DFT results

At the DFT-r2SCAN level, Sn₄S₅SeTe₂ in Cm (remark: doubtful: the average over energy may be far from the value at the Fermi level itself, and can even change the other way) shows a DOS near E_F (about ±0.4 eV) of 0.151 states/eV per atom.
At the DFT-PBEsol level, MgZnSi₂O₆ in Cm shows an electron effective mass of 0.36 m0.
At the DFT-PBE level, NbCoB in P6̄2m shows a crystallographic density D_x of 8.200 g/cm^3, an average nearest-neighbor distance ⟨d_NN⟩ of 2.280 Å and a mean Co-site bond distance (CN = 12) of 2.480 Å.
At the DFT-PBEsol level, La2RuAlO6 in P4/mmm (at 6 GPa) shows a volumetric change of -2.639 %.
According to PET-OMat-S (machine-learned potential), VS₂ in P3̄m1 (remark: doubtful: it includes the strain energy of another functional's geometry) has a ΔH_f of -0.85 eV atom⁻¹.
At the SevenNet-0 (machine-learned potential) level, TaWCo₆ in P4/mmm shows an arithmetic mean of the Voigt and Reuss shear moduli of 72.94 GPa, a polycrystalline Young's modulus (Hill) of 199.8 GPa, a C11 of 330.1 GPa, a C12 of 226.7 GPa, a C13 of 222.8 GPa and a C33 of 294.3 GPa.
At the PET-MAD-S 1.6 (machine-learned potential) level, CsCl-type RuSi (uniaxially strained by -3% along [001]) shows a volume per atom of 12.2 Å³ per atom.
According to MACE-MPA-0+D3(BJ) (machine-learned potential), Li7Au2N3 in R-3m has a C44 of 27.12 GPa.
According to rev-vdW-DF2, ordered Si₁.₅Ge₀.₅C in P3m1 (under 4.5 GPa pressure) has a volume per atom of 13.2 Å³ per atom.
At the PET-MAD-S 1.6 (machine-learned potential) level, Mg₂SiGeO₆ in Cm (sheared by +3.38% between the [010] and [100] axes) shows a total energy per atom referenced to zero strain of 0.483 meV per atom and a stress in shear of 0.500 GPa.
At the PET-OMat-S (machine-learned potential) level, TiNiAl4 in Amm2 (+1.5% shear strain between [100] and [001]) shows a total energy per atom referenced to zero strain of 0.936 meV per atom and a stress in shear of 1.330 GPa.
At the rev-vdW-DF2 level, Ta₂NbWCo₁₂ in I4/mmm shows a DOS near E_F (about ±0.4 eV) of 0.962 states/eV per atom.